Compound, Space group, System, Method, Remark, Calculated VBM–CBM gap [eV]
orthorhombic ErSeO₃Cl, "Pnma, no. 62", "(010) slab, 10.4 Å slab", HSEsol, doubtful, 5.16